First-principles data

## AgIn2SbTe2 [Cmc21], (010) surface, 11.8 Å film
DFT-r2SCAN results
surface energy: 0.2 J/m²

## CsCrVCl₆ [P312], neutral point defect Va(Cl), 27-atom cell, from the pure elements
r2SCAN+rVV10 results
formation energy: 3.1 eV

## TiV₈Mo₃ [P3m1]
DFT-r2SCAN results
lattice constant a: 4.973 Å
lattice constant c: 7.983 Å

## MgLa₂Y [C2/m], neutral point defect v(Y), 32-atom cell
r2SCAN+SOC results
density of states within about 0.4 eV of the Fermi level: 1.240 states/eV per atom

## Fe₄Ni [R3̄m], (101̄1)-oriented surface, 8.4 Å film
r2SCAN+rVV10 results
magnetic moment: 2.5 μB per atom

## TaWS2Se2 [R3m], Cl substituting for Se (next to 3 W), 1 in 8
TM results
remark: doubtful: it includes the strain energy of another functional's geometry
substitution energy: 0.7 eV

## SnGe₄C [I4̄m2], (100)-oriented surface, 5.7 Å film, hydrogen-capped
DFT-r2SCAN results
ionization energy: 4.0 eV

## MnZnFe4O8 [F-43m], neutral O vacancy (next to 3 Fe and 1 Zn), 28-atom cell
DFT-PBEsol results
density of states within about 0.4 eV of the Fermi level: 0.713 states/eV per atom
spin polarisation near the Fermi level: -68.25 %
net spin moment of the cell: 18.01 μB
largest spin moment on one atom: 3.628 μB

## Zr₂Zn₃Sn₃ [Pmmm]
DFT-PBEsol results
volume: 19 Å³ per atom

## HfZrTi₂Se₈, point defect As(Se) (next to 2 Ti and 1 Zr) in a sheet, 1 in 32
DFT-PBEsol results
substitution energy: 1.7 eV

## La2Ir2Pt2P3 [I-4m2], (100) surface, 8.2 Å film
DFT-r2SCAN results
density of states within about 0.2 eV of the Fermi level: 0.454 states/eV per atom

## Ca₃Sc₂HfAs₆ [C2/m]
DFT-PBEsol results
bulk modulus: 70 GPa

## MgZnC2N4 [I212121]
DFT-HSE06 results
electron effective mass: 0.77 electron masses

## wolframite-type scandium niobate [P2/c], point defect Ce(Sc), 1 in 4
PBEsol+SOC results
net spin moment of the cell: 0.931 μB
largest spin moment on one atom: 0.663 μB
largest orbital moment on one atom, in size: 0.645 μB

## Al₈As₃PSb₄ [R3̄m]
SCAN+rVV10 results
remark: doubtful: it includes the strain energy of another functional's geometry
energy of mixing from Al2AsSb and Al2PSb in the R-3m structure: 2.864 meV/atom

## Ta5Rh4Pd [P4/mmm], (101) surface, 11.2 Å film
HSE03 results
density of states within about 0.2 eV of the Fermi level: 0.679 states/eV per atom

## Ti₃MnPd₄ [P4/mmm], (110)-oriented surface, 8.7 Å film
DFT-r2SCAN results
work function: 4.4 eV

## Zr₂TaNb₂Fe [C2/m]
MACE-MPA-0 (machine-learned potential) results
formation energy: 0.0 eV per atom

## copper niobate (CuNb₂O₆) [P1̄], (100)-oriented surface, 14.6 Å film
HLE16 results
remark: not the ground state
electron affinity: 7.9 eV

## CdGa₄O₇ [C2/c], point defect Ni(Ga) (site 2 of 2), 1 in 8
GW (G0W0 from r2SCAN) results
calculated widest gap near the Fermi level: 3.295 eV
calculated gap between filled and empty levels: 3.295 eV

## ditantalum silicide (Ta₂Si) [I4/mcm]
BLYP results
density of states within about 0.4 eV of the Fermi level: 0.613 states/eV per atom

## HfZr₂S₅Te [P1]
HSE06+D3 results
calculated band gap: 1.4 eV

## NbRh₃ [Pm3̄m], point defect Pd(Nb), 12.5% Pd
DFT-HSE06 results
density of states within about 0.4 eV of the Fermi level: 0.529 states/eV per atom

## Ba₅V₅O₁₄ [P3̄m1], point defect Ta(V) (site 2 of 3), 1 in 5
DFT (LDA) results
density of states within about 0.4 eV of the Fermi level: 0.380 states/eV per atom
spin polarisation near the Fermi level: 46.47 %
net spin moment of the cell: 4.747 μB
largest spin moment on one atom: 1.476 μB

## TaMo [Pmmm], (110) surface, 11.7 Å film
DFT-r2SCAN results
calculated band gap: 0.0 eV

## double perovskite Ca₂AlTaO₆, (010)-oriented surface, 8.1 Å film
r2SCAN+rVV10 results
surface energy: 1.9 J/m²

## Ir₂Ni [Immm], (100)-oriented surface, 12.1 Å film
DFT-r2SCAN results
mean distance to the nearest neighbour: 2.565 Å
distance between the film's outermost nuclei: 10.53 Å
shortest distance between two atoms: 2.511 Å

## MoRu₁₀Co [R3̄], point defect Ir(Co), 1 in 4
PET-OMat-S (machine-learned potential) results
substitution energy: -0.5 eV

## SnZnTe₂ [P6₃mc], 2D sheet, 3 layers
r2SCAN+D3(BJ) results
remark: doubtful
work function: 5.9 eV

## Ge₈SSe₇ [Cm], point defect Sb(Se) (site 1 of 5), 1 in 14
rVV10 results
substitution energy: 1.6 eV

## RhNiCuGa [F4̄3m]
MACE-MPA-0 (machine-learned potential) results
formation energy: -0.3 eV per atom

## Ge4S2SeTe [R3m], (11-20) surface, 9.8 Å film
DFT-PBEsol results
electron affinity: 4.2 eV